First-principles data

## β-phase Si3N4(0001) functionalized with 6.0 OH nm⁻² and 6.0 NH nm⁻², one impact of a neutral 50 eV Ar atom, incident along the normal, on a line that passes 1.51 Å from H 1.1 Å above the top and 0.44 Å from H 0.5 Å above the top, slab at 0 K, depths below the host's highest atom, negative above it
r²SCAN molecular dynamics results
remark: one trajectory, not a mean
ΔE_pot(t = 34.1 fs): 31.93 eV
ΔE_pot(t = 68 fs): 32.30 eV
ΔE_pot(t = 101.6 fs): 21.73 eV
ΔE_pot(t = 138.4 fs): 17.33 eV
ΔE_pot(t = 161.6 fs): 17.74 eV
ΔE_pot(t = 201.9 fs): 15.07 eV

## amorphous Ga-Zn oxide (Ga:Zn = 1:2), Zn atom (bonded to 4 O; 2.46 Å from the defect) at interstitial H (charge +1; as a hydroxyl; nearest metals Zn at 2.3 Å, Zn at 2.5 Å, Ga at 2.6 Å, Zn at 2.8 Å and Zn at 2.9 Å)
HSE06 on r²SCAN geometries results
remark: such values missed their lab check; a learned potential made the glass
⁶⁷Zn quadrupole coupling C_Q (eQV_zz/h): 26.8 MHz

## reaction of Sc(OH)F(H2O)–NHSc(OH)2(H2O) (model compound for ScN) with HF and the H3O⁺ ion that cleaves the Sc–N linkage in water, 3 further explicit waters, etchant at 1 mol/L, its parts already together, a path on which the metal first binds the new group
LC-ωPBE-D3(BJ)/SMD//B3LYP-D4 results
remark: this method missed its lab check; the metal has fewer neighbors than in many solids, so may react far more easily than its film; the metal may hold too few waters; ωB97M-V's barriers on metals are below measured ones; forms with a further bridge, which can be much lower, were left out
Δ‡G at 25 °C (greatest increase from the reactants or any preceding local minimum): 53.2 kJ mol⁻¹
log10 k (Eyring, per bond, k in s⁻¹, 25 °C, 1 M preassociated etchant): 3.5

## theta-alumina, (F_O + Ga_Al) complex, charge 0, spin 1/2, on the Al site with 4 O at a mean 1.77 Å and the O site with 3 Al at a mean 1.83 Å, about Cs symmetry
PBEsol on HSE06 geometries results
remark: this charge is never the stable one
net spin magnetization summed over all Al sites: 0.09 electrons
net spin magnetization summed over all F sites: 0.11 electrons
net spin magnetization summed over all Ga sites: 0.40 electrons
net spin magnetization summed over all O sites: 0.40 electrons

## BN (F-43m), Au migration by the interstitial mechanism, path: the lowest for long-range travel, charge +1
r²SCAN results
remark: not checked against measurements
lowest principal value of the elastic dipole difference, saddle point minus orientation-averaged ground state (positive = expansive): -21.5 eV
intermediate principal value of the saddle-point elastic dipole tensor relative to the orientation-averaged ground state (positive = expansive): 8.8 eV
largest eigenvalue of ΔP_ij = P_ij(saddle) − ⟨P_ij(ground state)⟩ averaged over orientations (positive for lattice expansion): 32.6 eV

## tetragonal (P42/nmc) Hf0.5Zr0.5O2 with Ga on 6.25% of the cation sites and P on 6.25% of the cation sites, stress-free, one quasi-random Hf14Zr14Ga2P2O64 cell
r²SCAN+rVV10 results
remark: the tetragonal cell is distorted, and is tetragonal only on average
calculated density: 7.808 g/cm³
effective frequency of the polar phonons: 262 cm⁻¹

## Re_3 cluster on the clean NiAl(110) surface, unreacted with the surface
RPBE results
remark: the same calculation in r2SCAN+rVV10 missed its lab check
E(heaped or upright) − E(flat-lying): 1.27 eV

## the reaction HCHO* → HCO* + H* on Ru(0001) precovered with 5.9 CH3 per nm², 1.02 nm² cell
optB88-vdW//rev-vdW-DF2 results
remark: the same calculation in rev-vdW-DF2 missed its lab check on clean surfaces' barriers; an adsorbed state may be short-lived
E_a of the reverse step, with the products adsorbed apart as the reference: 0.71 eV

## bare monoclinic WO3(001), etch step Br2(g) → Br (on 1 O) + Br (on 1 W) (Br2 breaking its Br-Br bond), 1.08 nm² cell
r²SCAN+rVV10 results
r‡(Br-Br), bond cleaved in the reaction: 3.07 angstrom
lower limit of the imaginary vibrational frequency at the transition state: 97 cm⁻¹

## amorphous oxide of In and Ga in the atomic ratio 1:2, O atom (of a hydroxyl; neighbours Ga at 1.96 Å (which has 5 O), In at 2.17 Å (6 O), In at 2.64 Å (7 O); H at 1.000 Å; 1.0 Å from the defect) at an O vacancy holding two H (charge +2; as one H on metal and a hydroxyl; the missing O was bonded to 1 In and 2 Ga; nearest metals Ga at 1.9 Å, In at 2.2 Å, Ga at 2.5 Å, Ga at 2.8 Å and Ga at 3.6 Å)
r²SCAN results
remark: not checked against measurements; a learned potential made the glass; without the cell's charged background, about 0.2 eV higher per unit of positive charge; with the core hole its sign may differ
O 1s XPS binding energy shift (initial-state approximation) referenced to the mean of all O sites in the defect-free film: 0.39 eV
initial-state chemical shift of the O 1s XPS binding energy from the same atom's defect-free value: 1.19 eV

## hafnium disilicide (HfSi2) (Cmcm), freestanding nanowire (growth direction [001], diameter 0.41 nm), 3 atoms per repeat, as HfSi2
PBEsol + non-self-consistent spin-orbit coupling on rescaled r²SCAN geometries results
remark: functionals differ widely on its moments
Fermi-level DOS per atom: 0.937 states/(eV atom)

## amorphous oxide of In and Zn in the atomic ratio 1:5, O atom (bonded to 4 Zn; 3.62 Å from the defect) at interstitial H (charge -1; as a hydroxyl; nearest metals Zn at 2.4 Å, Zn at 2.4 Å, Zn at 2.6 Å, Zn at 2.8 Å and In at 2.9 Å)
r²SCAN results
remark: not checked against measurements; a learned potential made the glass; it may ionize in a larger cell; metals trap two of the electrons, and in HSE06 such forms are almost never as stable as charge +1; without the cell's charged background, about 0.2 eV higher per unit of positive charge; with the core hole its sign may differ
O 1s XPS binding energy shift (initial-state approximation) referenced to the mean of all O sites in the defect-free film: -0.04 eV
initial-state chemical shift of the O 1s XPS binding energy from the same atom's defect-free value: -0.03 eV

## reaction 3 MoO2Br2(g) + 12 SiH3Cl(g) → MoSi2(s) + 2 MoOBr3(g) + 6 SiCl2(g) + 4 SiO(g) + 18 H2(g)
ωB97M(2) with measured sublimation enthalpies and rev-vdW-DF2's formation energy of the solid results
remark: the same calculation in ωB97M-V missed its lab check
enthalpy of reaction at 298 K: 11.68 eV

## initially bare TiN(100), after 5.6 exchanges per nm² of N for O, one impact of a neutral 25 eV Ar atom, incident along the normal, aimed at a point 0.1 Å from the highest Ti atom, on a line that passes 0.10 Å from Ti 0.2 Å below the top and 1.94 Å from N at the top, slab at 0 K, at the moment of the greatest force on the projectile
r²SCAN+rVV10 on r²SCAN geometries results
remark: not checked against measurements; one trajectory, not a mean
PE vs. resting slab + distant projectile: 15.27 eV

## wurtzite AlN (P63mc), Mg on Al's site next to Zr on Al's site, charge +1, spin 1/2, about Cs symmetry, nucleus: Al with 4 N at 1.87 to 1.91 Å, 1.91 Å from the atom with the most spin
PBEsol on HSE06 geometries results
remark: the isotropic part lacks core polarization
²⁷Al Fermi contact coupling A_iso: -15.8 MHz
²⁷Al dipolar hyperfine coupling b (A_∥ = a_iso + 2b): 0.58 MHz

## an O vacancy with added H and F near the interface of Si4O5N2 on Si(001), 0.3 Å into the amorphous Si4O5N2 from interface 1
HSE results
remark: one site in one model; its depth differs with its charge
net magnetic moment (spin only) in charge state +1: 1 Bohr magnetons
largest atomic Hirshfeld spin population, on Si, charge state +1: 0.55 Bohr magnetons